Simulation summary

| compound | system | theory | remark | result |
|---|---|---|---|---|
| an O vacancy with added F near the interface of amorphous Hf0.5Zr0.5O2 on amorphous SiO2 | 0.3 Å into the amorphous Hf0.5Zr0.5O2 from interface 1 | HSE06 | one site in one model; its depth differs with its charge | net spin moment (charge state -1) 0.00 μB; length of the F atom's shortest bond, to Zr (charge state -1) 2.103 Å; intrinsic atomic orbital (IAO) charge of the F atom (charge state -1) -0.48 e |
| Cl-decorated O vacancy near the interface of amorphous ZrO2 on amorphous Al2O3 | 0.1 Å into the a-Al2O3 from interface 1 | HSE06 | one site in one model | net spin moment (charge state +1) 0.00 μB; length of the Cl atom's shortest bond, to Al (charge state +1) 2.251 Å; intrinsic atomic orbital (IAO) charge of the Cl atom (charge state +1) -0.14 e |